With optB88-vdW, we obtain for tetragonal Pt₂Ag₃ (space group I4/mmm, no. 139) an average volume per atom of 16.7 Å3/atom.